Computed values

Crystal	Space group	Theory	Result
MgAg2Zn2Ga2	C2/m	r2SCAN meta-GGA	mean Mg Bader volume 6.3 Å³; mean Ag Bader volume 20.2 Å³; mean Zn Bader volume 14.6 Å³; mean Ga Bader volume 20.6 Å³
monoclinic InPt2Si2	C2/m, no. 12	r2SCAN meta-GGA	mean Pt Bader volume 21.4 Å³; mean In Bader volume 17.5 Å³; mean Si Bader volume 12.7 Å³
Hf3TiV8	Cm	r2SCAN meta-GGA	mean Hf Bader volume 16.7 Å³; mean Ti Bader volume 12.3 Å³; mean V Bader volume 16.6 Å³
monoclinic Ag2TlICl2	P2_1/m, no. 11	r2SCAN+rVV10	mean Tl Bader volume 31.3 Å³; mean Ag Bader volume 19.8 Å³; mean I Bader volume 40.6 Å³; mean Cl Bader volume 27.9 Å³
monoclinic Dy2NdTl3Te6	C2/m, no. 12	r2SCAN+rVV10	mean Tl Bader volume 31.9 Å³; mean Nd Bader volume 21.4 Å³; mean Dy Bader volume 18.1 Å³; mean Te Bader volume 43.6 Å³
Ta5Fe6Al	Immm	r2SCAN meta-GGA	mean Ta Bader volume 14.4 Å³; mean Fe Bader volume 14.5 Å³; mean Al Bader volume 8.3 Å³
orthorhombic GaZn3Y3	Imm2, no. 44	r2SCAN meta-GGA	mean Y Bader volume 18.3 Å³; mean Zn Bader volume 25.1 Å³; mean Ga Bader volume 24.2 Å³
monoclinic Nb4Sc2Si3C3	C2/c, no. 15	r2SCAN meta-GGA	mean Sc Bader volume 10.1 Å³; mean Nb Bader volume 13.2 Å³; mean Si Bader volume 21.0 Å³; mean C Bader volume 12.5 Å³
monoclinic TaTiMg2N4	P2/m, no. 10	r2SCAN meta-GGA	mean Mg Bader volume 4.6 Å³; mean Ti Bader volume 7.6 Å³; mean Ta Bader volume 9.8 Å³; mean N Bader volume 13.6 Å³
tetragonal YbCs3Br6	P4_2/m, no. 84	r2SCAN+rVV10	mean Cs Bader volume 37.7 Å³; mean Yb Bader volume 14.6 Å³; mean Br Bader volume 40.1 Å³
PdTeBr2	P-1	r2SCAN+rVV10	mean Pd Bader volume 18.4 Å³; mean Te Bader volume 25.5 Å³; mean Br Bader volume 31.7 Å³
1:2 ordered perovskite barium magnesium niobate	-	r2SCAN meta-GGA	mean Ba Bader volume 21.4 Å³; mean Mg Bader volume 4.7 Å³; mean Nb Bader volume 8.9 Å³; mean O Bader volume 13.2 Å³
cubic AuNi4Hf	F-43m, no. 216	r2SCAN meta-GGA	mean Hf Bader volume 12.3 Å³; mean Ni Bader volume 11.5 Å³; mean Au Bader volume 18.6 Å³
Cs3Tl2NpSe6	C2/m	r2SCAN+rVV10	mean Cs Bader volume 37.5 Å³; mean Tl Bader volume 24.3 Å³; mean Np Bader volume 20.6 Å³; mean Se Bader volume 35.5 Å³
tetragonal Bi2Zr4Sb	I-42d, no. 122	r2SCAN meta-GGA	mean Zr Bader volume 17.9 Å³; mean Bi Bader volume 32.7 Å³; mean Sb Bader volume 31.2 Å³
tetragonal GaZn3Ag4Sr2	P-4m2, no. 115	r2SCAN meta-GGA	mean Sr Bader volume 19.9 Å³; mean Ag Bader volume 25.1 Å³; mean Zn Bader volume 18.8 Å³; mean Ga Bader volume 20.9 Å³
RuIrSb6	C2/m	r2SCAN+rVV10	mean Ru Bader volume 19.7 Å³; mean Ir Bader volume 22.8 Å³; mean Sb Bader volume 26.1 Å³
tetragonal IrNi	P4/mmm, no. 123	r2SCAN meta-GGA	mean Ni Bader volume 9.5 Å³; mean Ir Bader volume 15.4 Å³
rhombohedral UTl2CsCl6	R3, no. 146	r2SCAN+U	mean Cs Bader volume 39.2 Å³; mean Tl Bader volume 33.9 Å³; mean U Bader volume 22.3 Å³; mean Cl Bader volume 36.3 Å³
monoclinic Rh2GeSi	P2_1/m, no. 11	r2SCAN meta-GGA	mean Rh Bader volume 16.6 Å³; mean Ge Bader volume 13.5 Å³; mean Si Bader volume 10.8 Å³
C6H16Cl4N2Pb	P21/c	r2SCAN+rVV10	mean N Bader volume 12.9 Å³; mean H Bader volume 5.4 Å³; mean Pb Bader volume 23.7 Å³; mean C Bader volume 10.5 Å³; mean Cl Bader volume 34.8 Å³
B2 uranium arsenide	-	r2SCAN meta-GGA	mean U Bader volume 21.5 Å³; mean As Bader volume 22.9 Å³
monoclinic CrAgO2F2	P2_1/m, no. 11	r2SCAN+U	mean Ag Bader volume 17.3 Å³; mean Cr Bader volume 6.6 Å³; mean O Bader volume 12.9 Å³; mean F Bader volume 12.5 Å³
triclinic CrY6Si2S14	P1, no. 1	r2SCAN meta-GGA	mean Y Bader volume 14.5 Å³; mean Cr Bader volume 10.9 Å³; mean Si Bader volume 5.3 Å³; mean S Bader volume 26.3 Å³